First-principles data

- SiO2 on Si0.75Ge0.25(110) coherently strained to Si, Si dangling bond (backed by three Si, a centre of the Pb family) near the interface, 0.7 Å into the Si0.75Ge0.25 from interface 2, total charge 0, reaction: Si• + H2O → Si-OH + H: HISS + transition-state theory with a kT/h prefactor (remark: one path at one site in one model; the bonds that change differ from those named; the released atom ends up bonded, not free; the products have a lower arrangement; not checked against measurements) log10 of the zero-point-corrected reverse rate per second (at 125 °C) 5.3, log10 of the zero-point-corrected reverse rate per second (at 400 °C) 8.7